* clean Ru(0001) surface, reaction Hf(NMe2)4 → C8H23HfN4* + H* (by C-H scission; Hf(NMe2)4 = tetrakis(dimethylamido)hafnium) at a full inhibitor layer of ethanol (bound by EtOH → C2H5O* + ½ H2; 5.7 per nm²), less one molecule per cell,, 1.57 nm² supercell, gas pressure 10 Pa: transition-state theory on optB88-vdW//r2SCAN+rVV10 (remark: not checked against measurements; an unconfirmed saddle; the inhibitors move aside, over an unknown barrier; with estimated vibrations) Arrhenius activation energy Ea with the adsorbed state as initial state, T = 250 °C 0.49 eV, log10 k_fwd (k_fwd in s⁻¹, adsorbed reactant) at 250 °C 3.9, log10(k_−1/s⁻¹) for the reverse step at 250 °C 8.4, log10 of the reaction probability per surface collision at 250 °C -10.0
* amorphous SiO2 surface with an OH density of 4.1 nm⁻², reaction O-H* + MoO2Cl2 → O-MoO2Cl* + HCl at a full inhibitor layer of butyl(dimethylamino)dimethylsilane (bound by SiMe2(nBu)(NMe2) + H* → SiC6H15* + C2H7N; 2.1 per nm²), 1.45 nm² supercell, gas pressure 10 Pa: transition-state theory on HSE06-D3(BJ)//r2SCAN+rVV10 (remark: not checked against measurements; one patch of a glass that a learned potential made; the slab has a lower form; with estimated vibrations) Arrhenius activation energy Ea with the adsorbed state as initial state, T = 400 °C 0.93 eV, log10 k_fwd (k_fwd in s⁻¹, adsorbed reactant) at 400 °C 5.3, log10(k_−1/s⁻¹) for the reverse step at 400 °C 10.3, log10 of the reaction probability per surface collision at 400 °C -7.1
* amorphous Si3N4 with 4.3 NH2 and 4.3 NH per 100 Å² of surface, reaction N-H* + HfCl4 → N-HfCl3* + HCl at a full inhibitor layer of dichlorodimethylsilane (bound by SiMe2Cl2 + H* → SiC2H6Cl* + HCl; 2.6 per nm²), 1.16 nm² supercell, gas pressure 10 Pa: transition-state theory on rev-vdW-DF2//r2SCAN+rVV10 (remark: not checked against measurements; its edge-sharing tetrahedra may be unusually reactive; one patch of a glass that a learned potential made; the slab has a lower form; with estimated vibrations) Arrhenius activation energy Ea with the adsorbed state as initial state, T = 250 °C 1.45 eV, log10 k_fwd (k_fwd in s⁻¹, adsorbed reactant) at 250 °C -0.9, log10(k_−1/s⁻¹) for the reverse step at 250 °C 3.9, log10 of the reaction probability per surface collision at 250 °C -15.2
* amorphous HfO2 surface with an OH density of 6.7 nm⁻², reaction O-H* + Hf(NMe2)4 → O-Hf(NMe2)3* + HNMe2 (Hf(NMe2)4 = tetrakis(dimethylamido)hafnium) at a full inhibitor layer of pyrrole (bound by pyrrole + OH* → C4H4N* + H2O; 3.3 per nm²), 1.19 nm² supercell, gas pressure 10 Pa: transition-state theory on optB88-vdW//r2SCAN+rVV10 (remark: not checked against measurements; an unconfirmed saddle; one patch of a glass that a learned potential made; with estimated vibrations) Arrhenius activation energy Ea with the adsorbed state as initial state, T = 250 °C 0.95 eV, log10 k_fwd (k_fwd in s⁻¹, adsorbed reactant) at 250 °C -1.5, log10(k_−1/s⁻¹) for the reverse step at 250 °C 12.0, log10 of the reaction probability per surface collision at 250 °C -9.6
* clean Cu(111) surface, reaction Ru(EtCp)2 → C14H17Ru* + H* (by C-H scission; Ru(EtCp)2 = bis(ethylcyclopentadienyl)ruthenium) at a full inhibitor layer of 1,3-dimethylimidazol-2-ylidene (bound by IMe → C5H7N2* + ½ H2; 3.4 per nm²), 1.48 nm² supercell, gas pressure 10 Pa: transition-state theory on rev-vdW-DF2//r2SCAN+rVV10 (remark: not checked against measurements; an unconfirmed saddle; the inhibitors move aside, over an unknown barrier; with estimated vibrations) Arrhenius activation energy Ea with the adsorbed state as initial state, T = 250 °C 2.42 eV, log10 k_fwd (k_fwd in s⁻¹, adsorbed reactant) at 250 °C -9.4, log10(k_−1/s⁻¹) for the reverse step at 250 °C 9.5, log10 of the reaction probability per surface collision at 250 °C -22.9
* TiN (100), bare, reaction MoCl5 → MoCl4* + Cl* at a full inhibitor layer of hexanethiol (bound by HexSH → C6H13S* + ½ H2; 5.6 per nm²), less one molecule per cell,, 1.78 nm² supercell, gas pressure 10 Pa: transition-state theory on rev-vdW-DF2//r2SCAN+rVV10 (remark: not checked against measurements; from a constrained structure, not a true saddle; the adsorbed precursor is ionized, so this holds only at about one per cell; the inhibitors move aside, over an unknown barrier; the top may be a constrained point on the way into the layer; with estimated vibrations) Arrhenius activation energy Ea with the adsorbed state as initial state, T = 400 °C 0.69 eV, log10 k_fwd (k_fwd in s⁻¹, adsorbed reactant) at 400 °C 7.0
* clean Mo(110) surface, reaction MoO2(acac)2 → MoO(acac)2* + O* (MoO2(acac)2 = bis(acetylacetonato)dioxomolybdenum) at a full inhibitor layer of acetylacetone (enol) (bound by Hacac → C5H7O2* + ½ H2; 3.3 per nm²), 1.54 nm² supercell, gas pressure 10 Pa: transition-state theory on rev-vdW-DF2//r2SCAN+rVV10 (remark: not checked against measurements; from a constrained structure, not a true saddle; the inhibitors move aside, over an unknown barrier; the top may be a constrained point on the way into the layer; with estimated vibrations) Arrhenius activation energy Ea with the adsorbed state as initial state, T = 250 °C 1.31 eV, log10 k_fwd (k_fwd in s⁻¹, adsorbed reactant) at 250 °C -0.5, log10(k_−1/s⁻¹) for the reverse step at 250 °C 7.7, log₁₀ of the forward reaction rate per surface site (s⁻¹) at 250 °C, back reaction ignored -8.7
* amorphous Al2O3 with 7.2 OH per nm², reaction O-H* + HfCl4 → O-HfCl3* + HCl at a full inhibitor layer of bis(dimethylamino)dimethylsilane (bound by SiMe2(NMe2)2 + H* → SiC4H12N* + C2H7N; 1.8 per nm²), 1.11 nm² cell, gas at 10 Pa: transition-state theory on optB88-vdW//r2SCAN+rVV10 (remark: not checked against measurements; a lower path may exist; from a constrained structure, not a true saddle; one patch of a glass that a learned potential made; the slab has a lower form; the top may be a constrained point on the way into the layer; with estimated vibrations) Arrhenius activation energy Ea with the adsorbed state as initial state, T = 250 °C 0.90 eV, log10 k_fwd (k_fwd in s⁻¹, adsorbed reactant) at 250 °C 5.6, log10 of the reaction probability per surface collision at 250 °C -2.0
* clean Pt(111) surface, reaction MoCl5 → MoCl4* + Cl* at a full inhibitor layer of acetic acid (bound by AcOH → C2H3O2* + ½ H2; 7.2 per nm²), 1.67 nm² supercell, gas pressure 10 Pa: transition-state theory on optB88-vdW//r2SCAN+rVV10 (remark: not checked against measurements; a surface atom is drawn up, over an unknown barrier; an inhibitor lifts off the surface, over an unknown barrier; an unconfirmed saddle; each molecule is taken to wait as the bound ion; includes a rearrangement of the surface; the adsorbed precursor is ionized, so this holds only at about one per cell; the inhibitors move aside, over an unknown barrier; with estimated vibrations) Arrhenius activation energy Ea with the adsorbed state as initial state, T = 400 °C 2.03 eV, log10 k_fwd (k_fwd in s⁻¹, adsorbed reactant) at 400 °C -3.3, log₁₀ of the forward reaction rate per surface site (s⁻¹) at 400 °C, back reaction ignored -7.0
* amorphous TiO2 with 4.1 OH per nm², reaction [C2H5O]* + MoCl5 → Cl* + [C2H5O]MoCl4 at a full inhibitor layer of ethanol (bound by EtOH + OH* → C2H5O* + H2O; 4.1 per nm²), less one molecule per cell,, 1.46 nm² cell, gas at 10 Pa: transition-state theory on HSE06-D3(BJ)//r2SCAN+rVV10 (remark: not checked against measurements; from a constrained structure, not a true saddle; one patch of a glass that a learned potential made; the products lie above the transition state; with estimated vibrations) Arrhenius activation energy Ea with the adsorbed state as initial state, T = 400 °C 0.55 eV, log10 k_fwd (k_fwd in s⁻¹, adsorbed reactant) at 400 °C 9.1, log10 of the reaction probability per surface collision at 400 °C 0.0
* Si(100)-(2×1):H with one H per dimer atom, reaction Si-H* + MoOF4 → Si-F* + MoHOF3, 1.18 nm² supercell, gas pressure 10 Pa: transition-state theory on HSE06-D3(BJ)//r2SCAN+rVV10 (remark: r2SCAN+rVV10 missed its lab check on sticking probabilities; an electron probably moves on adsorption) Arrhenius activation energy Ea with the adsorbed state as initial state, T = 250 °C 1.04 eV, log10 k_fwd (k_fwd in s⁻¹, adsorbed reactant) at 250 °C 2.6
* clean W(110) surface, reaction Hf(NMe2)4 → C8H23HfN4* + H* (by C-H scission; Hf(NMe2)4 = tetrakis(dimethylamido)hafnium) at a full inhibitor layer of trimethoxy(phenyl)silane (bound by SiPh(OMe)3 → SiC9H13O3* + ½ H2; 1.3 per nm²), less one molecule per cell,, 1.48 nm² supercell, gas pressure 10 Pa: transition-state theory on optB88-vdW//r2SCAN+rVV10 (remark: not checked against measurements; with estimated vibrations) Arrhenius activation energy Ea with the adsorbed state as initial state, T = 250 °C 0.45 eV, log10 k_fwd (k_fwd in s⁻¹, adsorbed reactant) at 250 °C 8.8, log10(k_−1/s⁻¹) for the reverse step at 250 °C 0.2, log10 of the reaction probability per surface collision at 250 °C 0.0
* amorphous Si2N2O with 1.7 NH2, 3.4 OH and 3.4 NH per nm², reaction N-H* + Ge2H6 → N-GeH3* + GeH4, 1.18 nm² cell, gas at 10 Pa: transition-state theory on optB88-vdW//r2SCAN+rVV10 (remark: r2SCAN+rVV10 missed its lab check on sticking probabilities; a higher saddle may lie on the way; an approximate top, which may be no true saddle; its edge-sharing tetrahedra may be unusually reactive; one patch of a glass that a learned potential made; the slab has a lower form; with estimated vibrations) Arrhenius activation energy Ea with the adsorbed state as initial state, T = 250 °C 1.61 eV, log10 k_fwd (k_fwd in s⁻¹, adsorbed reactant) at 250 °C -3.7, log10(k_−1/s⁻¹) for the reverse step at 250 °C 0.4, log10 of the reaction probability per surface collision at 250 °C -15.2
* bare C54-phase TiSi2(001), reaction Hf(NMe2)4 → C8H23HfN4* + H* (by C-H scission; Hf(NMe2)4 = tetrakis(dimethylamido)hafnium) at a full inhibitor layer of acetylacetone (enol) (bound by Hacac → C5H7O2* + H*; 2.6 per nm²), 1.57 nm² supercell, gas pressure 10 Pa: transition-state theory on r2SCAN+rVV10 (remark: not checked against measurements; the slab has a lower form; with estimated vibrations) Arrhenius activation energy Ea with the adsorbed state as initial state, T = 250 °C 1.81 eV, log10 of the pre-exponential factor for the reaction from the adsorbed state in s⁻¹ at 250 °C 8.1, log10 k_fwd (k_fwd in s⁻¹, adsorbed reactant) at 250 °C -9.3, log10 of the reaction probability per surface collision at 250 °C -22.5
* Mo native oxide, modeled as a-MoO3 with 4.1 OH/nm², reaction O-H* + Ru(chd)(CO)3 → O-Ru(CO)3(chd·H)* (Ru(chd)(CO)3 = tricarbonyl(1,3-cyclohexadiene)ruthenium), 1.46 nm² supercell, gas pressure 10 Pa: transition-state theory on rev-vdW-DF2//r2SCAN+rVV10 (remark: this method missed its lab check on sticking probabilities; an electron probably moves on adsorption; one patch of a glass that a learned potential made; with estimated vibrations) Arrhenius activation energy Ea with the adsorbed state as initial state, T = 250 °C 0.88 eV, log10 k_fwd (k_fwd in s⁻¹, adsorbed reactant) at 250 °C 4.1, log₁₀ of the forward reaction rate per surface site (s⁻¹) at 250 °C, back reaction ignored -2.4
* amorphous InGaZnO4 surface with an OH density of 6.9 nm⁻², reaction O-H* + Ru(tmm)(CO)3 → O-Ru(CO)3(tmm·H)* (Ru(tmm)(CO)3 = tricarbonyl(trimethylenemethane)ruthenium) at a full inhibitor layer of (dimethylamino)trimethylsilane (bound by SiMe3(NMe2) + H* → SiC3H9* + C2H7N; 3.4 per nm²), 1.16 nm² supercell, gas pressure 10 Pa: transition-state theory on rev-vdW-DF2//r2SCAN+rVV10 (remark: not checked against measurements; a surface atom is drawn up, over an unknown barrier; from a constrained structure, not a true saddle; one patch of a glass that a learned potential made; the slab has a lower form; with estimated vibrations) Arrhenius activation energy Ea with the adsorbed state as initial state, T = 250 °C 3.31 eV, log10 k_fwd (k_fwd in s⁻¹, adsorbed reactant) at 250 °C -19.0, log10 of the reaction probability per surface collision at 250 °C -34.0